Relaxed structures from a DFT study of P on C's site at the threading edge (a-type) dislocation in SiC (P63mc)

They can include metastable forms and reference structures, such as a clean host or a free molecule. Learned potentials proposed many of the starting structures, and made any amorphous part.

The defect in the dipole's cell (C239PSi240, charge -1), relaxed in r2SCAN:
480
Lattice="13.9724 -16.1839 0.0157 16.7774 16.1839 -0.0009 0 0 10.0766" pbc="T T T"
Si 14.805 -13.961 0.015
Si 13.474 -11.266 0.013
Si 10.406 -11.243 0.016
Si 8.993 -8.573 0.013
Si 12.03 -8.592 0.01
Si 7.485 -5.976 0.008
Si 10.504 -5.939 0.008
Si 3.009 -3.269 0.008
Si 8.904 -3.332 0.009
Si 24.579 -3.056 0.022
Si 21.345 -2.926 0.011
Si 26.5 -0.405 0.023
Si 29.594 -0.439 0.017
Si 23.339 -0.298 0.043
Si 4.044 2.11 0.011
Si 7.649 2.097 0.021
Si 25.442 2.31 0.036
Si 28.475 2.253 0.019
Si 24.179 5.054 0.02
Si 21.182 5.196 0.016
Si 22.726 7.682 0.008
Si 21.202 10.246 0.004
Si 18.173 10.346 0.002
Si 16.811 13.047 0.004
Si 13.746 13.079 0.003
Si 4.807 -0.772 0.077
Si 7.112 -0.802 0.112
C 16.802 2.438 1.837
C 19.664 2.637 1.771
C 14.834 -13.965 1.905
C 10.412 -11.258 1.901
C 13.486 -11.277 1.904
C 16.623 -11.311 1.91
C 8.993 -8.595 1.891
C 12.032 -8.609 1.897
C 15.114 -8.588 1.902
C 18.233 -8.565 1.907
C 21.334 -8.549 1.908
C 7.484 -6.008 1.88
C 10.503 -5.965 1.889
C 13.53 -5.907 1.895
C 16.622 -5.843 1.896
C 22.919 -5.796 1.903
C 19.765 -5.73 1.913
C 5.959 -3.471 1.852
C 8.908 -3.366 1.885
C 3.025 -3.261 1.89
C 11.851 -3.226 1.894
C 14.884 -3.164 1.893
C 24.63 -3.091 1.92
C 18.02 -3.038 1.895
C 21.448 -3.02 1.904
C 7.295 -0.761 1.937
C 4.677 -0.68 1.927
C 1.838 -0.491 1.877
C 10.025 -0.546 1.882
C 12.949 -0.456 1.878
C 15.923 -0.384 1.861
C 26.551 -0.417 1.906
C 29.597 -0.443 1.902
C 23.473 -0.342 1.917
C 18.798 -0.077 1.853
C 4.1 2.099 1.898
C 7.503 2.057 1.902
C 10.774 2.212 1.888
C 28.495 2.248 1.906
C 13.872 2.299 1.871
C 25.452 2.291 1.917
C 22.564 2.484 1.862
C 5.817 4.813 1.893
C 8.978 4.881 1.898
C 12.105 4.969 1.884
C 15.15 5.05 1.87
C 24.181 5.03 1.891
C 18.142 5.139 1.861
C 21.179 5.143 1.88
C 10.477 7.656 1.89
C 13.564 7.7 1.884
C 16.608 7.73 1.879
C 19.652 7.701 1.879
C 22.723 7.653 1.883
C 21.202 10.22 1.877
C 18.179 10.336 1.884
C 12.062 10.38 1.891
C 15.141 10.381 1.886
C 16.822 13.035 1.89
C 13.771 13.063 1.894
Si 13.194 -14.859 2.535
Si 11.904 -12.165 2.534
Si 15.009 -12.183 2.528
Si 10.49 -9.498 2.532
Si 13.56 -9.495 2.53
Si 16.669 -9.492 2.527
Si 19.789 -9.511 2.525
Si 8.999 -6.862 2.527
Si 5.948 -6.819 2.526
Si 12.028 -6.841 2.527
Si 15.096 -6.784 2.525
Si 18.219 -6.71 2.527
Si 21.333 -6.688 2.531
Si 7.455 -4.295 2.518
Si 4.451 -4.248 2.518
Si 10.422 -4.215 2.522
Si 13.412 -4.119 2.522
Si 16.514 -4.031 2.521
Si 22.993 -3.992 2.547
Si 26.148 -4.013 2.541
Si 19.749 -3.844 2.549
Si 5.977 -1.772 2.512
Si 8.725 -1.622 2.52
Si 3.192 -1.501 2.536
Si 11.56 -1.438 2.516
Si 14.526 -1.371 2.505
Si 17.539 -1.254 2.493
Si 28.013 -1.344 2.54
Si 5.706 0.977 2.471
Si 9.285 1.175 2.501
Si 2.361 1.258 2.508
Si 12.438 1.319 2.504
Si 15.462 1.397 2.497
Si 26.894 1.353 2.544
Si 18.337 1.655 2.461
Si 4.205 3.915 2.502
Si 7.42 3.893 2.498
Si 10.596 4.015 2.505
Si 13.686 4.089 2.504
Si 25.623 4.063 2.538
Si 16.692 4.189 2.5
Si 22.643 4.21 2.54
Si 19.664 4.304 2.51
Si 8.933 6.717 2.514
Si 12.042 6.769 2.512
Si 15.102 6.817 2.511
Si 21.181 6.849 2.527
Si 24.225 6.758 2.532
Si 18.126 6.855 2.515
Si 19.667 9.419 2.522
Si 10.494 9.472 2.518
Si 13.592 9.483 2.517
Si 16.641 9.477 2.519
Si 15.261 12.15 2.522
Si 18.27 12.082 2.523
Si 17.066 14.809 2.52
Si 24.944 -1.299 2.551
Si 23.858 1.432 2.559
Si 22.009 -1.344 2.682
Si 21.032 1.917 2.71
P 20.216 -0.191 2.961
C 5.958 -1.86 4.329
C 13.231 -14.862 4.434
C 11.926 -12.171 4.43
C 15.026 -12.186 4.428
C 10.499 -9.507 4.423
C 13.568 -9.502 4.425
C 16.674 -9.494 4.429
C 19.791 -9.524 4.434
C 9.001 -6.875 4.411
C 12.027 -6.853 4.418
C 5.947 -6.823 4.406
C 15.091 -6.792 4.425
C 18.218 -6.715 4.434
C 21.33 -6.698 4.438
C 4.445 -4.274 4.39
C 7.457 -4.324 4.394
C 10.417 -4.241 4.406
C 13.389 -4.134 4.416
C 16.491 -4.039 4.424
C 26.17 -4.017 4.441
C 19.739 -3.821 4.449
C 8.754 -1.699 4.401
C 3.236 -1.521 4.41
C 11.524 -1.464 4.411
C 14.494 -1.39 4.403
C 28.075 -1.352 4.435
C 17.536 -1.275 4.382
C 25.023 -1.289 4.44
C 5.649 1.059 4.416
C 9.268 1.176 4.419
C 2.396 1.263 4.42
C 12.411 1.309 4.409
C 15.482 1.383 4.397
C 23.787 1.429 4.445
C 26.907 1.352 4.438
C 18.476 1.62 4.372
C 4.208 3.925 4.412
C 7.412 3.867 4.413
C 10.587 4.004 4.41
C 13.678 4.072 4.403
C 25.639 4.055 4.431
C 16.697 4.162 4.395
C 22.648 4.215 4.41
C 19.694 4.287 4.383
C 8.927 6.703 4.417
C 12.042 6.756 4.412
C 15.104 6.802 4.405
C 18.132 6.836 4.398
C 24.228 6.753 4.418
C 21.181 6.86 4.404
C 19.664 9.412 4.4
C 10.501 9.458 4.423
C 13.602 9.474 4.414
C 16.651 9.467 4.406
C 15.288 12.14 4.414
C 18.288 12.074 4.403
C 17.12 14.795 4.416
C 23 -4.009 4.456
C 22.097 -1.329 4.485
Si 18.87 -0.111 4.916
Si 13.497 -11.285 5.05
Si 16.628 -11.314 5.042
Si 12.034 -8.619 5.048
Si 15.115 -8.595 5.045
Si 18.235 -8.572 5.045
Si 21.334 -8.555 5.046
Si 7.481 -6.028 5.046
Si 10.496 -5.983 5.046
Si 13.519 -5.916 5.043
Si 16.612 -5.847 5.043
Si 19.767 -5.727 5.044
Si 5.955 -3.518 5.048
Si 8.898 -3.421 5.049
Si 3.049 -3.277 5.037
Si 11.823 -3.241 5.04
Si 14.852 -3.169 5.034
Si 24.644 -3.073 5.05
Si 17.995 -3.042 5.035
Si 4.793 -0.696 5.003
Si 12.903 -0.471 5.038
Si 15.906 -0.397 5.023
Si 7.5 2.017 5.038
Si 4.098 2.114 5.024
Si 10.766 2.206 5.032
Si 13.882 2.283 5.026
Si 16.906 2.41 5.028
Si 20.016 2.559 5.011
Si 5.817 4.804 5.03
Si 8.974 4.861 5.024
Si 12.106 4.955 5.027
Si 15.162 5.026 5.028
Si 18.174 5.092 5.034
Si 21.178 5.136 5.034
Si 10.482 7.647 5.033
Si 22.719 7.643 5.047
Si 13.572 7.687 5.033
Si 16.621 7.71 5.033
Si 19.651 7.69 5.038
Si 21.199 10.204 5.042
Si 18.189 10.327 5.037
Si 12.075 10.377 5.038
Si 15.156 10.371 5.038
Si 16.853 13.027 5.039
Si 13.803 13.059 5.039
Si 14.858 -13.97 5.052
Si 10.42 -11.27 5.056
Si 8.992 -8.608 5.05
Si 22.924 -5.798 5.057
Si 21.49 -2.94 5.091
Si 7.271 -1.025 5.1
Si 9.962 -0.562 5.061
Si 1.914 -0.5 5.06
Si 29.657 -0.452 5.061
Si 23.516 -0.364 5.07
Si 26.608 -0.423 5.061
Si 28.509 2.241 5.057
Si 25.419 2.29 5.065
Si 22.394 2.502 5.133
Si 24.178 5.009 5.059
C 18.975 -0.312 6.814
C 14.857 -13.966 6.946
C 13.496 -11.272 6.94
C 16.623 -11.307 6.938
C 10.43 -11.25 6.942
C 9.004 -8.577 6.93
C 12.036 -8.598 6.935
C 15.114 -8.586 6.938
C 18.234 -8.577 6.944
C 21.335 -8.555 6.946
C 7.486 -5.996 6.92
C 10.496 -5.946 6.927
C 13.522 -5.898 6.933
C 16.617 -5.846 6.94
C 19.757 -5.744 6.945
C 5.955 -3.496 6.909
C 3.042 -3.275 6.907
C 8.872 -3.349 6.915
C 11.817 -3.218 6.924
C 14.863 -3.163 6.926
C 18.008 -3.064 6.935
C 5.133 -0.781 6.877
C 6.773 -0.807 6.89
C 2.036 -0.505 6.942
C 9.806 -0.549 6.938
C 12.871 -0.466 6.925
C 15.913 -0.411 6.909
C 29.681 -0.448 6.949
C 4.102 2.115 6.927
C 7.586 2.089 6.934
C 10.801 2.227 6.927
C 28.529 2.247 6.945
C 13.886 2.292 6.915
C 25.502 2.3 6.949
C 16.88 2.365 6.904
C 19.744 2.592 6.907
C 5.828 4.795 6.931
C 8.997 4.896 6.92
C 12.116 4.98 6.919
C 15.17 5.034 6.913
C 18.162 5.128 6.906
C 24.205 5.061 6.936
C 21.182 5.18 6.907
C 10.476 7.672 6.928
C 13.571 7.703 6.923
C 16.616 7.731 6.916
C 19.648 7.717 6.913
C 22.724 7.676 6.922
C 21.198 10.228 6.915
C 18.183 10.343 6.917
C 12.059 10.393 6.932
C 15.148 10.388 6.925
C 16.849 13.037 6.923
C 13.782 13.068 6.929
C 22.889 -5.755 6.958
C 24.604 -3.067 6.951
C 21.33 -2.897 6.985
C 26.607 -0.417 6.954
C 23.573 -0.334 6.952
C 22.646 2.567 6.974
Si 4.58 -2.49 7.548
Si 16.336 -2.193 7.549
Si 19.531 -2.06 7.535
Si 14.302 0.514 7.548
Si 17.323 0.593 7.514
Si 20.124 0.905 7.51
Si 12.289 3.189 7.548
Si 15.333 3.255 7.54
Si 18.26 3.393 7.537
Si 10.527 5.855 7.55
Si 13.621 5.915 7.548
Si 16.647 5.977 7.549
Si 13.343 -13.051 7.573
Si 16.513 -13.11 7.571
Si 11.98 -10.372 7.572
Si 15.075 -10.39 7.568
Si 18.225 -10.431 7.567
Si 8.957 -10.312 7.575
Si 7.488 -7.711 7.568
Si 10.519 -7.703 7.569
Si 13.564 -7.69 7.566
Si 16.662 -7.668 7.564
Si 19.779 -7.611 7.565
Si 5.957 -5.18 7.566
Si 8.964 -5.095 7.569
Si 11.969 -5.003 7.562
Si 15.026 -4.962 7.559
Si 18.141 -4.88 7.558
Si 24.492 -4.867 7.569
Si 21.322 -4.782 7.576
Si 7.344 -2.545 7.571
Si 10.248 -2.329 7.563
Si 13.26 -2.254 7.555
Si 26.255 -2.19 7.574
Si 23.085 -2.078 7.581
Si 3.755 0.342 7.568
Si 8.09 0.337 7.585
Si 0.557 0.447 7.565
Si 11.237 0.451 7.562
Si 25.157 0.536 7.592
Si 28.206 0.478 7.58
Si 22.342 0.856 7.559
Si 5.836 2.927 7.568
Si 9.129 3.09 7.553
Si 27.055 3.167 7.577
Si 24.132 3.335 7.601
Si 21.189 3.486 7.58
Si 7.39 5.771 7.551
Si 19.661 5.998 7.557
Si 22.711 5.96 7.57
Si 21.189 8.514 7.562
Si 8.91 8.586 7.556
Si 12.025 8.594 7.554
Si 15.101 8.615 7.554
Si 18.144 8.597 7.556
Si 19.729 11.163 7.558
Si 13.635 11.288 7.557
Si 16.704 11.267 7.557
Si 18.423 13.905 7.558
Si 15.38 13.963 7.559
C 7.491 -7.694 9.448
C 5.962 -5.148 9.437
C 4.524 -2.476 9.431
C 7.401 -2.503 9.436
C 3.566 0.37 9.436
C 8.284 0.376 9.441
C 11.34 0.474 9.443
C 14.381 0.534 9.437
C 17.434 0.611 9.41
C 22.027 0.842 9.446
C 20.401 0.888 9.421
C 12.319 3.207 9.446
C 15.354 3.28 9.423
C 18.274 3.412 9.396
C 21.194 3.537 9.43
C 13.626 5.931 9.443
C 16.649 5.99 9.433
C 19.661 6.02 9.435
C 22.717 5.979 9.445
C 21.194 8.529 9.443
C 15.095 8.626 9.446
C 18.138 8.608 9.444
C 19.715 11.171 9.447
C 18.375 13.917 9.449
C 14.434 -15.724 9.464
C 16.485 -13.101 9.475
C 13.309 -13.04 9.47
C 11.968 -10.362 9.464
C 15.066 -10.382 9.47
C 18.225 -10.433 9.474
C 8.947 -10.307 9.457
C 10.521 -7.694 9.457
C 13.565 -7.68 9.463
C 16.665 -7.663 9.467
C 19.777 -7.605 9.473
C 8.981 -5.076 9.451
C 11.984 -4.987 9.457
C 15.042 -4.95 9.459
C 18.153 -4.872 9.464
C 24.479 -4.864 9.473
C 21.32 -4.791 9.478
C 10.298 -2.305 9.452
C 13.308 -2.238 9.453
C 16.381 -2.181 9.453
C 26.21 -2.186 9.476
C 23.034 -2.093 9.487
C 19.572 -2.048 9.482
C 28.126 0.489 9.47
C 25.03 0.551 9.485
C 5.84 2.885 9.466
C 9.158 3.106 9.461
C 27.02 3.18 9.468
C 24.091 3.331 9.466
C 7.389 5.77 9.459
C 10.533 5.865 9.453
C 8.908 8.587 9.457
C 12.02 8.602 9.452
C 13.617 11.296 9.454
C 16.688 11.278 9.451
C 15.334 13.971 9.454
Si 16.924 2.395 10.036
Si 19.794 2.579 10.028
Si 16.606 -11.303 10.089
Si 15.11 -8.579 10.084
Si 18.234 -8.571 10.084
Si 21.335 -8.546 10.086
Si 13.533 -5.886 10.081
Si 16.628 -5.833 10.077
Si 22.891 -5.752 10.084
Si 19.758 -5.742 10.088
Si 5.955 -3.433 10.067
Si 11.854 -3.199 10.082
Si 14.9 -3.144 10.076
Si 18.042 -3.043 10.074
Si 1.904 -0.495 10.072
Si 9.946 -0.524 10.08
Si 12.957 -0.444 10.071
Si 16.005 -0.379 10.053
Si 19.117 -0.231 10.081
Si 10.851 2.24 10.072
Si 13.934 2.31 10.061
Si 22.548 2.524 10.081
Si 5.828 4.794 10.07
Si 9.011 4.909 10.074
Si 12.133 4.993 10.068
Si 15.185 5.05 10.061
Si 18.177 5.129 10.065
Si 10.481 7.681 10.071
Si 13.572 7.714 10.07
Si 16.617 7.735 10.073
Si 19.651 7.726 10.08
Si 12.048 10.403 10.074
Si 15.135 10.395 10.075

The defect in the dipole's cell (C239PSi240, charge -1), relaxed in r2SCAN:
480
Lattice="13.9724 -16.1839 0.0157 16.7774 16.1839 -0.0009 0 0 10.0766" pbc="T T T"
Si 19.744 -5.733 0.015
Si 22.872 -5.719 0.014
Si 3.002 -3.279 0.006
Si 8.894 -3.327 0.011
Si 11.843 -3.194 0.01
Si 14.887 -3.142 0.01
Si 18.02 -3.046 0.013
Si 9.936 -0.518 0.007
Si 12.951 -0.442 0.007
Si 16.011 -0.384 0.015
Si 26.511 -0.398 0.022
Si 29.599 -0.44 0.014
Si 23.368 -0.276 0.03
Si 4.056 2.109 0.012
Si 7.653 2.104 0.023
Si 9.013 4.921 0.001
Si 21.19 5.177 0.006
Si 16.808 13.041 0.001
Si 13.743 13.08 -0.001
Si 4.795 -0.779 0.079
Si 7.098 -0.799 0.111
Si 19.129 -0.258 0.093
C 5.948 -3.481 1.849
C 19.756 2.528 1.838
C 22.627 2.501 1.85
C 14.857 -13.966 1.9
C 13.504 -11.273 1.898
C 16.636 -11.312 1.908
C 10.441 -11.243 1.889
C 9.001 -8.59 1.883
C 12.039 -8.601 1.893
C 15.116 -8.589 1.901
C 18.233 -8.561 1.907
C 21.331 -8.526 1.91
C 7.478 -6.012 1.877
C 10.496 -5.957 1.888
C 13.521 -5.904 1.897
C 16.605 -5.848 1.901
C 19.749 -5.71 1.912
C 22.879 -5.711 1.912
C 8.89 -3.354 1.887
C 3.014 -3.275 1.887
C 11.835 -3.22 1.898
C 14.862 -3.17 1.9
C 17.982 -3.063 1.908
C 24.611 -3.063 1.909
C 21.344 -2.831 1.887
C 4.661 -0.694 1.926
C 7.263 -0.746 1.943
C 1.833 -0.498 1.876
C 10.009 -0.537 1.885
C 12.938 -0.454 1.891
C 15.922 -0.404 1.896
C 26.557 -0.409 1.908
C 29.6 -0.445 1.9
C 23.516 -0.294 1.909
C 18.859 -0.178 1.891
C 4.121 2.091 1.897
C 7.519 2.065 1.905
C 10.781 2.223 1.894
C 13.881 2.298 1.883
C 25.526 2.324 1.881
C 28.533 2.255 1.893
C 16.859 2.386 1.867
C 5.825 4.82 1.894
C 8.981 4.897 1.901
C 12.105 4.982 1.891
C 15.164 5.031 1.881
C 24.206 5.035 1.876
C 18.17 5.085 1.871
C 21.188 5.119 1.875
C 22.723 7.641 1.877
C 10.464 7.691 1.894
C 13.564 7.7 1.887
C 16.614 7.706 1.881
C 19.651 7.68 1.877
C 21.195 10.207 1.874
C 18.173 10.32 1.882
C 12.051 10.395 1.889
C 15.136 10.373 1.885
C 16.814 13.026 1.888
C 13.762 13.062 1.89
Si 21.636 -0.806 2.352
Si 13.223 -14.86 2.527
Si 11.929 -12.157 2.525
Si 15.026 -12.183 2.524
Si 10.503 -9.486 2.524
Si 13.566 -9.492 2.526
Si 16.672 -9.492 2.527
Si 19.79 -9.5 2.526
Si 8.997 -6.858 2.524
Si 5.942 -6.828 2.521
Si 12.023 -6.833 2.526
Si 15.086 -6.786 2.527
Si 18.205 -6.704 2.528
Si 21.315 -6.653 2.53
Si 4.441 -4.261 2.515
Si 7.445 -4.297 2.517
Si 10.407 -4.205 2.524
Si 13.395 -4.118 2.526
Si 16.486 -4.036 2.528
Si 26.126 -3.997 2.533
Si 19.691 -3.807 2.533
Si 22.924 -3.843 2.529
Si 5.957 -1.784 2.512
Si 8.704 -1.606 2.524
Si 3.181 -1.515 2.533
Si 11.547 -1.433 2.522
Si 14.523 -1.377 2.52
Si 17.606 -1.261 2.517
Si 24.917 -1.285 2.53
Si 28.012 -1.345 2.531
Si 5.748 0.949 2.466
Si 9.296 1.193 2.505
Si 2.383 1.25 2.505
Si 12.443 1.323 2.514
Si 15.478 1.379 2.511
Si 26.943 1.363 2.527
Si 18.409 1.491 2.487
Si 23.965 1.471 2.51
Si 21.172 1.585 2.533
Si 4.22 3.911 2.5
Si 7.428 3.901 2.5
Si 10.598 4.027 2.51
Si 13.688 4.087 2.513
Si 16.709 4.139 2.508
Si 25.662 4.086 2.52
Si 19.697 4.233 2.515
Si 22.669 4.211 2.519
Si 8.927 6.737 2.515
Si 12.033 6.787 2.516
Si 15.103 6.801 2.515
Si 18.133 6.818 2.516
Si 21.181 6.828 2.52
Si 24.236 6.763 2.52
Si 19.661 9.401 2.52
Si 10.465 9.522 2.517
Si 13.581 9.486 2.517
Si 16.637 9.459 2.518
Si 15.252 12.143 2.518
Si 18.261 12.068 2.521
Si 17.064 14.801 2.517
C 5.946 -1.87 4.329
C 21.181 1.693 4.339
C 13.269 -14.865 4.428
C 11.951 -12.165 4.421
C 15.041 -12.189 4.424
C 10.511 -9.493 4.416
C 13.573 -9.5 4.422
C 16.674 -9.5 4.429
C 19.791 -9.518 4.435
C 9 -6.866 4.407
C 5.94 -6.832 4.402
C 12.021 -6.846 4.417
C 15.078 -6.797 4.427
C 18.195 -6.733 4.436
C 21.315 -6.677 4.438
C 4.435 -4.286 4.388
C 7.447 -4.326 4.393
C 10.403 -4.231 4.407
C 13.371 -4.134 4.421
C 16.46 -4.054 4.432
C 26.142 -3.999 4.436
C 19.663 -3.888 4.446
C 22.94 -3.898 4.445
C 8.735 -1.685 4.404
C 3.224 -1.535 4.407
C 11.513 -1.46 4.417
C 14.488 -1.401 4.418
C 28.052 -1.356 4.427
C 17.567 -1.306 4.417
C 24.937 -1.29 4.428
C 5.673 1.042 4.414
C 9.265 1.186 4.423
C 2.417 1.254 4.417
C 12.389 1.311 4.419
C 15.425 1.363 4.413
C 26.989 1.357 4.423
C 18.367 1.51 4.397
C 24.018 1.483 4.408
C 4.221 3.92 4.411
C 7.417 3.874 4.415
C 10.582 4.013 4.415
C 13.666 4.072 4.413
C 16.69 4.13 4.406
C 25.682 4.082 4.415
C 22.691 4.241 4.397
C 19.671 4.263 4.393
C 8.922 6.718 4.419
C 12.028 6.773 4.416
C 15.096 6.794 4.41
C 18.121 6.825 4.401
C 21.178 6.835 4.397
C 24.244 6.771 4.405
C 19.657 9.396 4.398
C 10.472 9.501 4.422
C 13.587 9.48 4.415
C 16.64 9.459 4.406
C 15.273 12.137 4.411
C 18.278 12.061 4.401
C 17.111 14.785 4.412
P 21.299 -0.843 4.564
Si 14.884 -13.973 5.048
Si 10.452 -11.25 5.046
Si 13.516 -11.281 5.045
Si 16.639 -11.319 5.04
Si 9.002 -8.596 5.044
Si 12.041 -8.61 5.045
Si 15.115 -8.596 5.045
Si 18.228 -8.578 5.046
Si 21.33 -8.542 5.048
Si 7.474 -6.03 5.042
Si 10.491 -5.973 5.045
Si 13.51 -5.913 5.045
Si 16.593 -5.855 5.048
Si 19.728 -5.753 5.046
Si 22.892 -5.744 5.05
Si 5.944 -3.525 5.047
Si 8.882 -3.412 5.049
Si 3.039 -3.29 5.035
Si 11.809 -3.236 5.044
Si 14.832 -3.175 5.045
Si 4.778 -0.711 5.002
Si 12.896 -0.47 5.047
Si 15.906 -0.409 5.041
Si 18.913 -0.179 5.018
Si 7.511 2.023 5.038
Si 4.117 2.106 5.021
Si 10.76 2.213 5.038
Si 28.562 2.245 5.049
Si 13.857 2.277 5.04
Si 16.847 2.358 5.042
Si 19.767 2.518 5.013
Si 22.604 2.496 5.014
Si 5.824 4.808 5.031
Si 8.974 4.872 5.027
Si 12.098 4.965 5.033
Si 15.158 5.012 5.034
Si 24.211 5.037 5.041
Si 18.158 5.082 5.033
Si 21.182 5.107 5.024
Si 22.718 7.633 5.038
Si 10.467 7.671 5.033
Si 13.565 7.69 5.035
Si 16.613 7.701 5.035
Si 19.648 7.671 5.035
Si 21.191 10.193 5.039
Si 18.181 10.314 5.035
Si 12.06 10.391 5.037
Si 15.147 10.368 5.037
Si 16.844 13.018 5.037
Si 13.79 13.06 5.037
Si 17.952 -3.066 5.052
Si 24.621 -3.059 5.057
Si 21.305 -3.04 5.086
Si 7.247 -1.004 5.095
Si 9.952 -0.556 5.065
Si 1.909 -0.507 5.058
Si 29.654 -0.452 5.056
Si 26.599 -0.406 5.052
Si 23.571 -0.203 5.082
Si 25.548 2.322 5.052
C 14.873 -13.967 6.942
C 13.509 -11.268 6.935
C 16.632 -11.308 6.936
C 10.449 -11.239 6.931
C 9.008 -8.574 6.924
C 12.041 -8.592 6.932
C 15.115 -8.587 6.938
C 18.232 -8.578 6.945
C 21.332 -8.543 6.947
C 7.481 -5.998 6.917
C 10.49 -5.941 6.926
C 13.514 -5.896 6.935
C 16.604 -5.851 6.944
C 19.741 -5.746 6.95
C 5.946 -3.5 6.909
C 3.034 -3.285 6.904
C 8.861 -3.345 6.916
C 11.804 -3.214 6.928
C 14.846 -3.165 6.936
C 17.982 -3.077 6.948
C 5.123 -0.786 6.876
C 6.761 -0.807 6.891
C 2.034 -0.511 6.939
C 9.796 -0.543 6.942
C 12.859 -0.462 6.934
C 15.896 -0.415 6.927
C 26.609 -0.412 6.94
C 29.683 -0.45 6.943
C 18.92 -0.312 6.896
C 23.58 -0.312 6.942
C 4.113 2.113 6.925
C 7.587 2.094 6.935
C 10.797 2.234 6.934
C 13.878 2.293 6.93
C 25.536 2.316 6.935
C 28.553 2.252 6.938
C 16.873 2.354 6.924
C 19.757 2.565 6.891
C 22.642 2.552 6.889
C 5.833 4.8 6.932
C 8.997 4.906 6.923
C 12.112 4.988 6.925
C 15.169 5.028 6.922
C 18.164 5.107 6.912
C 24.216 5.062 6.918
C 21.187 5.168 6.896
C 10.469 7.689 6.929
C 13.567 7.705 6.926
C 16.614 7.72 6.919
C 19.647 7.703 6.911
C 22.725 7.669 6.914
C 21.192 10.219 6.912
C 18.178 10.332 6.915
C 12.05 10.403 6.931
C 15.143 10.384 6.924
C 16.843 13.03 6.92
C 13.776 13.069 6.926
C 22.875 -5.728 6.952
C 24.595 -3.056 6.951
C 21.291 -2.902 6.985
Si 4.571 -2.497 7.546
Si 21.199 3.471 7.546
Si 16.527 -13.11 7.569
Si 13.364 -13.046 7.569
Si 11.995 -10.363 7.566
Si 15.086 -10.388 7.566
Si 18.23 -10.429 7.567
Si 8.969 -10.309 7.565
Si 7.488 -7.714 7.563
Si 10.521 -7.698 7.565
Si 13.566 -7.686 7.565
Si 16.658 -7.669 7.567
Si 19.772 -7.608 7.57
Si 22.876 -7.579 7.571
Si 5.951 -5.185 7.563
Si 8.957 -5.092 7.568
Si 11.962 -4.999 7.564
Si 15.016 -4.961 7.566
Si 18.123 -4.885 7.568
Si 24.483 -4.857 7.571
Si 21.3 -4.777 7.588
Si 7.332 -2.542 7.57
Si 10.237 -2.324 7.565
Si 13.247 -2.251 7.563
Si 16.316 -2.195 7.565
Si 26.254 -2.184 7.571
Si 19.481 -2.06 7.571
Si 23.07 -2.074 7.571
Si 3.754 0.34 7.567
Si 8.081 0.34 7.586
Si 0.562 0.446 7.561
Si 11.229 0.456 7.569
Si 14.292 0.511 7.565
Si 28.216 0.485 7.573
Si 17.298 0.585 7.563
Si 25.18 0.556 7.584
Si 20.109 0.876 7.552
Si 22.334 0.86 7.553
Si 5.844 2.93 7.569
Si 9.13 3.097 7.557
Si 12.286 3.194 7.558
Si 15.332 3.248 7.559
Si 27.085 3.183 7.57
Si 24.135 3.331 7.558
Si 18.266 3.37 7.552
Si 7.391 5.781 7.553
Si 10.525 5.867 7.554
Si 13.622 5.916 7.555
Si 16.65 5.963 7.556
Si 19.663 5.983 7.555
Si 22.716 5.952 7.558
Si 21.187 8.504 7.558
Si 12.022 8.601 7.555
Si 15.1 8.61 7.556
Si 18.142 8.585 7.555
Si 19.723 11.153 7.556
Si 13.632 11.288 7.556
Si 16.701 11.26 7.555
Si 18.419 13.899 7.555
Si 15.378 13.961 7.555
C 8.961 -10.304 9.446
C 7.491 -7.697 9.443
C 5.956 -5.154 9.435
C 4.514 -2.482 9.428
C 7.389 -2.5 9.438
C 3.563 0.369 9.435
C 8.273 0.379 9.443
C 17.429 0.607 9.438
C 20.407 0.869 9.435
C 22.046 0.855 9.44
C 15.367 3.27 9.442
C 24.11 3.331 9.427
C 18.302 3.379 9.419
C 21.206 3.518 9.411
C 13.632 5.93 9.45
C 16.661 5.972 9.441
C 19.668 6.004 9.434
C 22.723 5.971 9.436
C 21.193 8.519 9.439
C 15.098 8.618 9.448
C 18.14 8.595 9.443
C 19.71 11.161 9.445
C 16.685 11.271 9.449
C 18.369 13.912 9.447
C 14.438 -15.724 9.46
C 16.499 -13.1 9.472
C 13.33 -13.035 9.463
C 11.985 -10.354 9.458
C 15.077 -10.38 9.467
C 18.231 -10.43 9.474
C 10.524 -7.689 9.453
C 13.569 -7.676 9.462
C 16.663 -7.663 9.468
C 19.772 -7.598 9.476
C 22.875 -7.571 9.476
C 8.974 -5.073 9.451
C 11.978 -4.983 9.459
C 15.034 -4.949 9.464
C 18.137 -4.875 9.47
C 21.302 -4.771 9.487
C 24.471 -4.849 9.472
C 10.286 -2.3 9.455
C 13.296 -2.235 9.46
C 16.368 -2.183 9.467
C 26.208 -2.178 9.471
C 19.551 -2.061 9.485
C 23.022 -2.071 9.474
C 11.332 0.48 9.45
C 14.376 0.532 9.454
C 28.136 0.494 9.464
C 25.055 0.566 9.469
C 5.848 2.889 9.467
C 9.16 3.115 9.464
C 12.321 3.214 9.455
C 27.052 3.194 9.453
C 7.392 5.783 9.461
C 10.534 5.881 9.458
C 12.02 8.611 9.454
C 13.615 11.297 9.452
C 15.332 13.969 9.45
Si 14.823 -13.96 10.087
Si 13.49 -11.261 10.085
Si 16.617 -11.301 10.087
Si 10.427 -11.231 10.083
Si 8.999 -8.569 10.082
Si 12.037 -8.584 10.083
Si 15.113 -8.577 10.084
Si 18.233 -8.567 10.085
Si 21.332 -8.531 10.088
Si 7.48 -5.978 10.082
Si 10.499 -5.934 10.083
Si 13.528 -5.882 10.083
Si 16.617 -5.834 10.083
Si 5.946 -3.438 10.064
Si 24.566 -3.039 10.089
Si 21.291 -2.885 10.075
Si 1.903 -0.499 10.07
Si 10.854 2.247 10.079
Si 13.939 2.307 10.075
Si 25.478 2.329 10.081
Si 28.501 2.261 10.086
Si 16.939 2.367 10.067
Si 19.823 2.548 10.065
Si 22.579 2.536 10.074
Si 5.834 4.801 10.071
Si 12.134 5 10.074
Si 15.192 5.037 10.072
Si 18.191 5.102 10.073
Si 24.194 5.054 10.078
Si 10.475 7.7 10.073
Si 13.572 7.713 10.073
Si 16.621 7.719 10.075
Si 19.652 7.711 10.077
Si 22.727 7.674 10.078
Si 21.197 10.236 10.078
Si 18.169 10.334 10.077
Si 12.041 10.412 10.072
Si 15.133 10.389 10.075
